PBEsol on r2SCAN geometries gives vacancy-assisted Au migration in Mo3Al (No. 223) (Mo-site substitutional–vacancy pair, vacancy also on the Mo site) (remark: not checked against measurements; an upper bound; activation energies built on it missed their lab check) a migration barrier (along [010]) of 3.65 eV, a upper bound on the migration barrier (in all three dimensions) of 4.13 eV and a top of the highest hop in which the guest moves (above the lowest guest-vacancy pair) of 2.55 eV.
rev-vdW-DF2 gives MoOCl4(ads) → MoOCl3(ads) + Cl(ads) on MoSi2(112) (tetragonal, Si termination, H precoverage 7.3 nm⁻²) (surface cell area 1.24 nm²) (remark: this method missed its lab check on clean surfaces' barriers; the saddle has no imaginary mode on a rigid slab; the surface itself rearranges; the layer rearranges into a higher form than its reference, and a lower one may exist) an energy of the transition state less that on the clean surface, both relative to the gas of 0.69 eV.
HSE06 predicts that the Zn_In-Si_In associate in bixbyite indium(III) oxide (charge +1, spin 1/2, on the In site with 6 O at a mean 2.19 Å and the In site with 6 O at a mean 2.19 Å, about C1 symmetry, nucleus: Zn with 5 O at 2.03 to 2.21 Å, part of the defect, 4.54 Å from the atom with the most spin) (remark: a lower, rearranged state exists; the isotropic part lacks core polarization) has a principal ⁶⁷Zn hyperfine value (smallest in size) of -0.45 MHz, a principal ⁶⁷Zn hyperfine value (middle in size) of -0.74 MHz and a principal ⁶⁷Zn hyperfine value (largest in size) of -0.81 MHz.
transition-state theory on r2SCAN+rVV10 with PBEsol's prefactor gives a single Zn adatom on Ti(0001) (remark: this method missed its lab check on barriers; only a scale, as the barrier is under 3 kT) a rate per path of hopping in the easiest direction (25 °C) of 4.5e+11 s⁻¹, a rate per path of hopping in the easiest direction (100 °C) of 6.3e+11 s⁻¹, a rate per path of hopping in the easiest direction (250 °C) of 9.2e+11 s⁻¹ and a rate per path of hopping in the easiest direction (400 °C) of 1.1e+12 s⁻¹.